Calculated properties

- LaYO₃ (space group P3m1): PBE0@PBE computed electronic band gap 6.54 eV
- SnSi3C2Ge2 (space group Cmm2), at 5 GPa: SCAN computed electronic band gap 0.00 eV
- hexagonal diamond Sn, -3% biaxial strain in the (11-20) plane: GGA-PBEsol computed electronic band gap 0.00 eV [measured: unstrained Sn (α, Fd-3m): band gap = 0.0 eV (0 K)]
- BaAu₅ (space group P6/mmm), +3% uniaxial strain along [1-100]: r2SCAN meta-GGA computed electronic band gap 0.00 eV [measured: unstrained BaAu5 (P6/mmm): band gap = 0 eV (a metal, no gap)]